Calculated properties

With optB88-vdW, we obtain for BiCaBaBr in R3̄m (remark: doubtful) an effective mass of electrons of 0.59 m_0. Calculations on Sn₂Ca₆O in P3̄m1 with HISS yield an effective mass of electrons of 0.22 m_0. With HSE06 hybrid DFT, we obtain for Fr₂Sb₃ in Fmmm (remark: doubtful) an effective mass of electrons of 1.42 m_0. With DFT-LDA, we obtain for Sr3SSe2 in P-3m1 an effective mass of electrons of 0.38 m_0. With DFT (PBEsol), we obtain for GaPbF₅ in C2/c an effective mass of electrons of 0.56 m_0. With r2SCAN meta-GGA, we obtain for ScPb2BiO6 in P21/c (remark: doubtful) an effective mass of electrons of 0.56 m_0. Calculations on Ag3Hg2In3Se8 in P-4 with HSE06 hybrid DFT yield an effective mass of electrons of 0.07 m_0. Calculations on V₄Sr₅O₁₅ in P3̄m1 with r2SCAN meta-GGA yield an effective mass of electrons of 1.05 m_0. Calculations on AgMgCsS₂ in Cmme with r2SCAN-L (remark: doubtful) yield an effective mass of electrons of 0.48 m_0. Calculations on bismuth scandate in R3c with DFT-LDA yield an effective mass of electrons of 0.75 m_0. Calculations on WSTe in Pm with HSE06+D3 yield an effective mass of electrons of 0.51 m_0. With r2SCAN meta-GGA, we obtain for ordered Ba₂CaSn₀.₅Ge₀.₅Te₄ in C2/m an effective mass of electrons of 0.42 m_0. Calculations on zinc telluride in R3̄m with PBEsol+D3(BJ) yield an effective mass of electrons of 0.13 m_0. In the lab, ZnTe (F-43m) shows an electron mass of 0.12 m_e (weighted average over directions). Calculations on AuRuTa in I4mm with HSE06 hybrid DFT yield an effective mass of electrons of 0.46 m_0. With optPBE-vdW, we obtain for ordered Mg₀.₄Cd₀.₆Se₀.₄Te₀.₆ in I4̄m2 an effective mass of electrons of 0.12 m_0. With AK13, we obtain for Ca₆LiNa₂N₃Se₃ in C2/m an effective mass of electrons of 0.61 m_0.